Computed values

| Crystal | Symmetry | Functional | Result |
|---|---|---|---|
| rhombohedral TlNbF₆ | R3̄, rhombohedral | r²SCAN | hole mass (in the ab plane) 2.6 m_e; hole mass (along c) 1.5 m_e |
| orthorhombic GaVSe₃ | Pnma, orthorhombic | r²SCAN | quadrupole coupling size (V) 8.82 MHz; highest NQR line (V) 1.88 MHz |
| orthorhombic ScPdAu | Cmcm, orthorhombic | r²SCAN | nearest neighbours (Sc–Au) 2.72 Å; nearest neighbours (Pd–Pd) 2.78 Å |
| rhombohedral ScAl₃Ge₃ | R3̄, rhombohedral | r²SCAN | nearest neighbours (Al–Ge) 2.50 Å; nearest neighbours (Sc–Ge) 2.82 Å |